First-principles data

compound  symmetry  case  method  remark  highest-frequency Γ mode without LO–TO splitting [cm⁻¹]
Au5Pb  R32  -  GGA-PBEsol  without LO-TO splitting  130
monoclinic K5H3F2  No. 12  -  PET-MAD-S 1.6 (machine-learned potential)  without LO-TO splitting  745
orthorhombic Sn2CaSrO6  No. 44  -  r2SCAN meta-GGA  without LO-TO splitting  757
orthorhombic ZnHgCd2Se3S  No. 25  biaxially strained by -1.2% in the (001) plane  HSE06 hybrid DFT  without LO-TO splitting  267
MgHfIrIn  F-43m  -  PET-OMAD-S (machine-learned potential)  without LO-TO splitting  285
Ti4NiAg  P4/mmm  on the lattice of Ti4NiCu  GGA-PBEsol  without LO-TO splitting  347
tetragonal CuSr2O4  No. 139  at 4 GPa  r2SCAN meta-GGA  without LO-TO splitting  595
tetragonal InBN2  No. 115  -  SevenNet-l3i5+D3(BJ) (machine-learned potential)  without LO-TO splitting  845
orthorhombic Al2GaP3  No. 44  -2% strain applied along the [100] axis  r2SCAN meta-GGA  without LO-TO splitting  451
orthorhombic V3Ti2  No. 69  -  HSE06 hybrid DFT  without LO-TO splitting  276
rhombohedral BaSb2Al2O7  No. 155  -1.2% strain applied along the [11-20] axis  GGA-PBEsol  without LO-TO splitting  970
Mo2Al2C  P63/mmc  -  GGA-PBEsol  without LO-TO splitting  667
monoclinic SnAu2Cu3  No. 12  biaxially strained by -1% in the (010) plane  PET-OMAD-S (machine-learned potential)  without LO-TO splitting  185
hexagonal Al2AgTi  No. 187  -  BEEF-vdW  without LO-TO splitting  324
cubic CaGeO3  No. 221  keeping the CaSiO3 lattice  GGA-PBEsol  without LO-TO splitting  917
gamma′-Ni3Al  Pm-3m  -0.8% biaxial strain in the (001) plane  EAM (force field)  without LO-TO splitting  378